DFT results

HSE06 predicts that NaPbOCl (P4/nmm, tetragonal) has a theoretical least direct gap of 3.42 eV.